Computed values

Within r2SCAN with independent particles and HSE06's gap, at long wavelengths, hexagonal Rb2Te in P63/mmc is found to have a zero-frequency birefringence at the independent-particle level of 0.050 and a static refractive index in the independent-particle approximation of 2.04.

Within r2SCAN+rVV10 with independent particles and G0W0's gap, at long wavelengths, orthorhombic SnNaTeI in Pmm2 is found to have a zero-frequency birefringence at the independent-particle level of 1.020 and a static refractive index in the independent-particle approximation of 3.99.

Within r2SCAN+rVV10 with independent particles and HSE06's gap, at long wavelengths, trigonal Cs3Ge2Br9 in P3m1 is found to have a zero-frequency birefringence at the independent-particle level of 0.011 and a static refractive index in the independent-particle approximation of 2.24.

Within r2SCAN+rVV10 with independent particles and HSE06's gap, at long wavelengths, Ba2TaN3 in C2/c is found to have a zero-frequency birefringence at the independent-particle level of 0.062 and a static refractive index in the independent-particle approximation of 2.38.

Within r2SCAN+rVV10 with independent particles and HSE06's gap, at long wavelengths, monoclinic Ag3Cs2I7 in Pm is found to have a zero-frequency birefringence at the independent-particle level of 0.900 and a static refractive index in the independent-particle approximation of 2.30.

RbKBr6 in P2/m was studied in r2SCAN with independent particles and HSE06's gap, at long wavelengths, where its zero-frequency birefringence at the independent-particle level equals 0.567 and its static refractive index in the independent-particle approximation equals 1.97.

monoclinic Sn2InCl5 in P21/c was studied in r2SCAN+rVV10 with independent particles and HSE06's gap, at long wavelengths, where its zero-frequency birefringence at the independent-particle level equals 0.065 and its static refractive index in the independent-particle approximation equals 2.24.

Within r2SCAN with independent particles and HSE06's gap, at long wavelengths, monoclinic SnZr2O5 in P21/c is found to have a zero-frequency birefringence at the independent-particle level of 0.061 and a static refractive index in the independent-particle approximation of 2.18.

Within r2SCAN+rVV10 with independent particles and HSE06's gap, at long wavelengths, orthorhombic ZnCsPO4 in Pnma is found to have a zero-frequency birefringence at the independent-particle level of 0.013 and a static refractive index in the independent-particle approximation of 1.62.

Sb2O3 in Pccn was studied in r2SCAN with independent particles and HSE06's gap, at long wavelengths, where its zero-frequency birefringence at the independent-particle level equals 0.154 and its static refractive index in the independent-particle approximation equals 2.16. In experiments on it, the size of the birefringence is 0.17 (valentinite, single crystal) and the refractive index is 2.35 (orthorhombic, at 589 nm).

rhombohedral Cd2SeBr2 in R-3m was studied in r2SCAN+rVV10 with independent particles and r2SCAN+rVV10's gap, at long wavelengths, where its zero-frequency birefringence at the independent-particle level equals 0.122 and its static refractive index in the independent-particle approximation equals 2.46.

Within r2SCAN with independent particles and HSE06's gap, at long wavelengths, orthorhombic CuWO6As in Pnma is found to have a zero-frequency birefringence at the independent-particle level of 0.351 and a static refractive index in the independent-particle approximation of 2.10.